Calculated properties

r2SCAN+rVV10 predicts that TaAs₂(20-1) deposited on SrNiF₆(10-10) (remark: this method failed a lab check: work of separation) has a work of separation W_sep of 1.44 J/m2.
r2SCAN+rVV10 predicts that t-HfO₂(100) deposited on TaON(100), fit 2 has a work of separation W_sep of 1.52 J/m2, a shortest interatomic distance across the interface of 1.82 Å and a dipole potential step across the interface of -1.06 eV.